Computed values

Calculations on YAlIn2N4 (space group Pmm2) with PBEsol yield a ΔEf of -0.58 eV per atom.